Computed values

| Compound | Space group | Case | Functional | Remark | Result |
|---|---|---|---|---|---|
| W2MoSi6 | C222 | -0.75% (001) biaxial strain | PBEsol | - | energy relative to the unstrained structure 2.179 meV/atom; average in-plane stress (tensile positive) -3.461 GPa |
| LiLaTi2O6 | I-42m | at p = 3 GPa | r2SCAN | doubtful | electron effective mass 0.78 m0 |
| ZrPtS4 | P2/m | - | HSE06 | - | computed bandgap 1.26 eV |
| Ag2CuGe | P3m1 | at p = 5 GPa | PW91 | doubtful: the k-mesh, or the interpolation on it, may be too coarse | near-Fermi-level density of states (DOS, window half-width ≈ 0.2 eV) 0.326 states/eV per atom; ⟨vF⟩ 9.091 10⁵ m/s |